Simulation summary

Li2ZnBr4 in P-42m
functional: PBEsol+U+D3(BJ)-ATM
elastic constant C13: 18.07 GPa
elastic constant C33: 26.14 GPa
elastic constant C44: 11.38 GPa
Poisson's ratio (Hill average): 0.337
longitudinal speed of sound in a polycrystal: 2.713 km/s
transverse speed of sound in a polycrystal: 1.346 km/s